## 3C-gallium phosphide, migration of the Zn interstitial, path: the lowest for long-range travel, charge +2
r2SCAN results
remark: not checked against measurements
lowest principal value of the migration dipole tensor, P_saddle − ⟨P_ground⟩ with the ground state averaged over its orientations (positive when it dilates the lattice): -1.9 eV
intermediate principal value of the saddle-point elastic dipole tensor relative to the orientation-averaged ground state (positive = expansive): 0.5 eV
ΔP_max, largest principal elastic dipole of the transition state after subtracting the orientation-averaged ground-state dipole (positive for dilatation of the crystal): 0.5 eV

## rutile tin dioxide, Sn-vacancy-assisted migration of Sn-site Hf, path: the lowest for long-range travel along one line, charge -4
HSE06 results
remark: depends on the cell's size; not checked against measurements
lowest principal value of the migration dipole tensor, P_saddle − ⟨P_ground⟩ with the ground state averaged over its orientations (positive when it dilates the lattice): -10.2 eV
intermediate principal value of the saddle-point elastic dipole tensor relative to the orientation-averaged ground state (positive = expansive): -1.6 eV
ΔP_max, largest principal elastic dipole of the transition state after subtracting the orientation-averaged ground-state dipole (positive for dilatation of the crystal): 16.7 eV

## rhombohedral lanthanum aluminate, migration of the Pd interstitial, path: the lowest for long-range travel, charge +2
HSE06 results
remark: rough, as the host's stress is far from linear; depends on the cell's size; not checked against measurements
lowest principal value of the migration dipole tensor, P_saddle − ⟨P_ground⟩ with the ground state averaged over its orientations (positive when it dilates the lattice): -10.2 eV
intermediate principal value of the saddle-point elastic dipole tensor relative to the orientation-averaged ground state (positive = expansive): 3.0 eV
ΔP_max, largest principal elastic dipole of the transition state after subtracting the orientation-averaged ground-state dipole (positive for dilatation of the crystal): 23.1 eV

## anatase TiO2 (I41/amd), Ca migration by the interstitial mechanism, path: the lowest for long-range travel, charge +2
HSE06 results
remark: a rival form or path lies close; not checked against measurements
lowest principal value of the migration dipole tensor, P_saddle − ⟨P_ground⟩ with the ground state averaged over its orientations (positive when it dilates the lattice): -10.5 eV
intermediate principal value of the saddle-point elastic dipole tensor relative to the orientation-averaged ground state (positive = expansive): 4.9 eV
ΔP_max, largest principal elastic dipole of the transition state after subtracting the orientation-averaged ground-state dipole (positive for dilatation of the crystal): 19.0 eV

## rutile germanium dioxide, migration of the Ti interstitial, path: the lowest for long-range travel along one line, charge +2
DD-r2SCAN results
remark: not checked against measurements
lowest principal value of the migration dipole tensor, P_saddle − ⟨P_ground⟩ with the ground state averaged over its orientations (positive when it dilates the lattice): -27.5 eV
intermediate principal value of the saddle-point elastic dipole tensor relative to the orientation-averaged ground state (positive = expansive): -18.1 eV
ΔP_max, largest principal elastic dipole of the transition state after subtracting the orientation-averaged ground-state dipole (positive for dilatation of the crystal): 2.5 eV

## cubic diamond (carbon), C-vacancy-assisted migration of C-site Te, path: the lowest for long-range travel, charge 0
r2SCAN results
remark: depends on the cell's size; this method missed its lab check
lowest principal value of the migration dipole tensor, P_saddle − ⟨P_ground⟩ with the ground state averaged over its orientations (positive when it dilates the lattice): -39.4 eV
intermediate principal value of the saddle-point elastic dipole tensor relative to the orientation-averaged ground state (positive = expansive): 26.2 eV
ΔP_max, largest principal elastic dipole of the transition state after subtracting the orientation-averaged ground-state dipole (positive for dilatation of the crystal): 42.0 eV

## WC-type tantalum nitride, N-vacancy-assisted migration of N-site S, path: the lowest for long-range travel within one plane
r2SCAN results
remark: a rival form or path lies close; not checked against measurements
lowest principal value of the migration dipole tensor, P_saddle − ⟨P_ground⟩ with the ground state averaged over its orientations (positive when it dilates the lattice): -1.3 eV
intermediate principal value of the saddle-point elastic dipole tensor relative to the orientation-averaged ground state (positive = expansive): 7.7 eV
ΔP_max, largest principal elastic dipole of the transition state after subtracting the orientation-averaged ground-state dipole (positive for dilatation of the crystal): 10.3 eV

## fcc silver, Ag-vacancy-assisted migration of Ag-site Pt, path: the lowest for long-range travel
r2SCAN results
remark: a rival form or path lies close; the same calculation in PBEsol missed its lab check
lowest principal value of the migration dipole tensor, P_saddle − ⟨P_ground⟩ with the ground state averaged over its orientations (positive when it dilates the lattice): -0.4 eV
intermediate principal value of the saddle-point elastic dipole tensor relative to the orientation-averaged ground state (positive = expansive): 0.6 eV
ΔP_max, largest principal elastic dipole of the transition state after subtracting the orientation-averaged ground-state dipole (positive for dilatation of the crystal): 6.5 eV